Simulation summary

Calculations on wet-chemical oxidation by aqueous HO$_{2}$⁻ of the Ge-H bond in Ge(GeH$_{3}$)(OH)$_{2}$-H (cluster model for germanium) (3 extra explicit H2O, [etchant] = 1 M, multistep oxidation pathway) with ωB97M-V/C-PCM//B3LYP-D4 (remark: this method missed its lab check; the change with temperature is unreliable; probably too high, as this functional overestimates saddles with a long O-O bond; ωB97M-V's barriers for Ge and SiGe are far above those from measured etch rates) yield a log10 of the Eyring rate per bond in s⁻¹ (80 °C, 1 mol/L of etchant) of -2.6.